{"formula": "Mn2CoSb", "sg": "F-43m", "case": "neutral manganese-on-antimony antisite, supercell of 32 atoms", "xc": "r2SCAN+rVV10", "remark": "doubtful: the run may have ended in a false, metastable or unconverged electronic or spin state", "density of states within about 0.4 eV of the Fermi level [states/eV per atom]": 0.605, "spin polarisation near the Fermi level [%]": -41.07, "net spin moment of the cell [μB]": 75.03, "largest spin moment on one atom [μB]": 3.900}
{"formula": "CoPtCu5", "sg": "Cm", "xc": "r2SCAN", "density of states within about 0.4 eV of the Fermi level [states/eV per atom]": 0.416, "spin polarisation near the Fermi level [%]": -28.00, "largest spin moment on one atom [μB]": 1.960}
{"formula": "LaPdGa5", "sg": "P4/mmm", "case": "neutral gallium vacancy (3-fold site), supercell of 28 atoms", "xc": "r2SCAN", "density of states within about 0.4 eV of the Fermi level [states/eV per atom]": 0.367}
{"formula": "TaWCr2", "sg": "P4/mmm", "case": "neutral chromium vacancy, supercell of 32 atoms", "xc": "HSE06", "density of states within about 0.4 eV of the Fermi level [states/eV per atom]": 0.595}